* LaNb6Ga4B8 [Cmmm], spin-unpolarized: r2SCAN meta-GGA enthalpy of formation -0.6 eV atom⁻¹
* bismuth dioxide [C2/c], (110) slab: r2SCAN meta-GGA surface energy 0.7 J/m^2